Heusler Fe2MnSi was studied in DFT (r2SCAN), where its avg. on-site spring constant k of Fe equals 213 N/m, its avg. on-site spring constant k of Mn equals 231 N/m and its avg. on-site spring constant k of Si equals 182 N/m.
Within DFT (r2SCAN), tetragonal RbNa2NbO4 [I-42m] is found to have an avg. on-site spring constant k of Rb of 48 N/m, an avg. on-site spring constant k of Na of 57 N/m, an avg. on-site spring constant k of Nb of 754 N/m and an avg. on-site spring constant k of O of 203 N/m.
Co3InSnS2 [R-3m] was studied in DFT (r2SCAN), where its avg. on-site spring constant k of Co equals 199 N/m, its avg. on-site spring constant k of In equals 96 N/m, its avg. on-site spring constant k of Sn equals 129 N/m and its avg. on-site spring constant k of S equals 209 N/m.
Within DFT (r2SCAN), V3S4 [C2/m] is found to have an avg. on-site spring constant k of V of 160 N/m and an avg. on-site spring constant k of S of 161 N/m.
Within DFT (r2SCAN), orthorhombic BaCu(CO3)F2 [Pbcm] is found to have an avg. on-site spring constant k of Ba of 79 N/m, an avg. on-site spring constant k of Cu of 236 N/m, an avg. on-site spring constant k of C of 906 N/m, an avg. on-site spring constant k of O of 407 N/m and an avg. on-site spring constant k of F of 85 N/m.
Within r²SCAN+U, LaCuFeO4(O2) [P1] is found to have an avg. on-site spring constant k of La of 184 N/m, an avg. on-site spring constant k of Cu of 371 N/m, an avg. on-site spring constant k of Fe of 273 N/m and an avg. on-site spring constant k of O of 214 N/m.
Within r²SCAN+rVV10, rhombohedral Bi2Se2S [R-3m] is found to have an avg. on-site spring constant k of Bi of 92 N/m, an avg. on-site spring constant k of Se of 82 N/m and an avg. on-site spring constant k of S of 59 N/m.
monoclinic NaMnF4 [P2_1/c] was studied in r²SCAN+U, where its avg. on-site spring constant k of Na equals 60 N/m, its avg. on-site spring constant k of Mn equals 419 N/m and its avg. on-site spring constant k of F equals 124 N/m.
rhombohedral ZnZrF6 [R-3] was studied in DFT (r2SCAN), where its avg. on-site spring constant k of Zn equals 176 N/m, its avg. on-site spring constant k of Zr equals 470 N/m and its avg. on-site spring constant k of F equals 122 N/m.
Within DFT (r2SCAN), orthorhombic Ca2BiNbO6 [Cmc2_1] is found to have an avg. on-site spring constant k of Ca of 122 N/m, an avg. on-site spring constant k of Bi of 231 N/m, an avg. on-site spring constant k of Nb of 755 N/m and an avg. on-site spring constant k of O of 189 N/m.
Within r²SCAN+rVV10, triclinic La3AlCrSe7 [P1] is found to have an avg. on-site spring constant k of La of 103 N/m, an avg. on-site spring constant k of Al of 181 N/m, an avg. on-site spring constant k of Cr of 90 N/m and an avg. on-site spring constant k of Se of 101 N/m.
rhombohedral K3CuS2 [R-3c] was studied in r²SCAN+rVV10, where its avg. on-site spring constant k of K equals 33 N/m, its avg. on-site spring constant k of Cu equals 132 N/m and its avg. on-site spring constant k of S equals 98 N/m.
Within DFT (r2SCAN), monoclinic SrMgP2O7 [P2_1/c] is found to have an avg. on-site spring constant k of Sr of 107 N/m, an avg. on-site spring constant k of Mg of 171 N/m, an avg. on-site spring constant k of P of 1043 N/m and an avg. on-site spring constant k of O of 363 N/m.
tetragonal YCu4Al8 [I4/mmm] was studied in DFT (r2SCAN), where its avg. on-site spring constant k of Y equals 129 N/m, its avg. on-site spring constant k of Cu equals 97 N/m and its avg. on-site spring constant k of Al equals 118 N/m.
monoclinic MnPSe4 [C2/m] was studied in r²SCAN+rVV10, where its avg. on-site spring constant k of Mn equals 196 N/m, its avg. on-site spring constant k of P equals 130 N/m and its avg. on-site spring constant k of Se equals 112 N/m.
Within r²SCAN+rVV10, monoclinic CaNb2F12 [C2] is found to have an avg. on-site spring constant k of Ca of 151 N/m, an avg. on-site spring constant k of Nb of 714 N/m and an avg. on-site spring constant k of F of 155 N/m.
TmBi2O4Cl [P4/mmm] was studied in DFT (r2SCAN), where its avg. on-site spring constant k of Tm equals 187 N/m, its avg. on-site spring constant k of Bi equals 231 N/m, its avg. on-site spring constant k of O equals 166 N/m and its avg. on-site spring constant k of Cl equals 32 N/m.
monoclinic CrNbSe4S [P2_1/m] was studied in r²SCAN+rVV10, where its avg. on-site spring constant k of Cr equals 153 N/m, its avg. on-site spring constant k of Nb equals 259 N/m, its avg. on-site spring constant k of Se equals 126 N/m and its avg. on-site spring constant k of S equals 168 N/m.
orthorhombic Ba2In2O5 [Pmm2] was studied in DFT (r2SCAN), where its avg. on-site spring constant k of Ba equals 111 N/m, its avg. on-site spring constant k of In equals 264 N/m and its avg. on-site spring constant k of O equals 134 N/m.
rhombohedral Ba2SrTeO6 [R-3] was studied in DFT (r2SCAN), where its avg. on-site spring constant k of Ba equals 84 N/m, its avg. on-site spring constant k of Sr equals 174 N/m, its avg. on-site spring constant k of Te equals 738 N/m and its avg. on-site spring constant k of O equals 184 N/m.
Within DFT (r2SCAN), orthorhombic CdBeSe2 [Pna2_1] is found to have an avg. on-site spring constant k of Cd of 91 N/m, an avg. on-site spring constant k of Be of 107 N/m and an avg. on-site spring constant k of Se of 138 N/m.
orthorhombic CdAsP [I2_12_12_1] was studied in DFT (r2SCAN), where its avg. on-site spring constant k of Cd equals 74 N/m, its avg. on-site spring constant k of As equals 159 N/m and its avg. on-site spring constant k of P equals 167 N/m.
CsAgBr2 [P4/nmm] was studied in r²SCAN+rVV10, where its avg. on-site spring constant k of Cs equals 21 N/m, its avg. on-site spring constant k of Ag equals 45 N/m and its avg. on-site spring constant k of Br equals 44 N/m.
Within DFT (r2SCAN), Hf6Ni16Si7 [Fm-3m] is found to have an avg. on-site spring constant k of Hf of 185 N/m, an avg. on-site spring constant k of Ni of 165 N/m and an avg. on-site spring constant k of Si of 195 N/m.